Task: estimate the DFT-PBEsol result for Zr4AgZn (P4/mmm).
Answer: volume 20.1 Å³ per atom